Simulation summary

According to HSE06, Be2MgN2 (space group P-3m1, trigonal) has a formation energy per atom of -1.13 eV/atom.
According to r²SCAN+rVV10, Pb2GeTeSe2 (space group P3m1, trigonal) has a formation energy per atom of -0.43 eV/atom.
At the r2SCAN level, InPd2Y (space group P6_3/mmc, hexagonal) shows a formation energy per atom of -0.86 eV/atom.
At the PBEsol level, Zr3OsGa5 (space group P-62m) shows a formation energy per atom of -0.60 eV/atom.